{"formula": "NaCl-type NpP", "xc": "r2SCAN+rVV10", "ρ_calc [g/cc]": 9.47, "energy relative to competing phases [meV/atom]": -352, "energy of cohesion [eV atom⁻¹]": 5.65, "DOS at E_F [per eV per atom]": 0.38}
{"formula": "UTlOBr4", "sg": "C2/m, monoclinic", "xc": "r2SCAN+rVV10", "largest atomic magnetic moment [Bohr magnetons]": 0.94, "saturation magnetisation μ_0M_s [T]": 0.00, "energy change from FM to the most stable non-FM ordering [meV per magnetic atom]": -8}
{"formula": "AgAuF8", "sg": "C2/m", "xc": "PBE", "mean atomic volume [A^3/atom]": 17.3}
{"formula": "BaSrIrH5", "sg": "Imm2", "xc": "r2SCAN", "mean atomic volume [A^3/atom]": 15.2}
{"formula": "NbSrLiO4", "sg": "I-4, tetragonal", "xc": "PBE", "total magnetic moment per atom [Bohr magnetons per atom]": 0.00}
{"formula": "MgPbGe2O6", "sg": "R-3, rhombohedral", "xc": "r2SCAN+rVV10", "calculated smallest direct gap [eV]": 3.94}
{"formula": "CrPbRb2Br6", "sg": "P-1, triclinic", "xc": "r2SCAN+rVV10", "calculated smallest direct gap [eV]": 1.43}
{"formula": "Ti3SrBa2O9", "sg": "Cmm2, orthorhombic", "xc": "r2SCAN", "enthalpy of formation [eV atom⁻¹]": -3.42}
{"formula": "Ga2CuLa", "sg": "Cmcm, orthorhombic", "xc": "r2SCAN+rVV10", "bulk modulus B_0 [GPa]": 87}
{"formula": "EuBaO2", "sg": "R-3m, rhombohedral", "xc": "r2SCAN", "enthalpy of formation [eV atom⁻¹]": -2.87}
{"formula": "TcReBa2O6", "sg": "Fm-3m, cubic", "xc": "HSE06", "calculated smallest direct gap [eV]": 2.15, "ρ_calc [g/cc]": 8.34}
{"formula": "V5C4", "sg": "I4/m, tetragonal", "xc": "r2SCAN", "mean atomic volume [A^3/atom]": 9.8}
{"formula": "W2NaO6", "sg": "I4mm, tetragonal", "xc": "r2SCAN+U", "remark": "the magnetic order is undecided", "total magnetic moment per atom [Bohr magnetons per atom]": 0.07}
{"formula": "alpha-VLi7N4", "xc": "the RPA on formation and cohesion (on PBEsol's orbitals)", "E_f (RPA) [eV atom⁻¹]": -0.81, "RPA atomization energy per atom [eV atom⁻¹]": 3.69}
{"formula": "Mn2YbSi2", "sg": "I4/mmm, tetragonal", "xc": "r2SCAN", "enthalpy of formation [eV atom⁻¹]": -0.57}
{"formula": "LaPO4", "sg": "I41/amd", "case": "gap: HSE06, wavelength: 257, thickness: 500", "xc": "r2SCAN with independent particles and HSE06's gap", "variation of the optical absorption onset with polarisation [eV]": 0.14, "linear absorption coefficient at a wavelength of 257 nm [per μm]": 0.00, "high-frequency dielectric constant ε_∞ in the independent-particle approximation": 2.95, "constringence": 69.3}